At the DFT (r2SCAN) level, LaIn2Ga2 (I4/mmm) shows an ε″ (interband, 3 eV) of 18 and an ε″ (interband, 5 eV) of 5.6.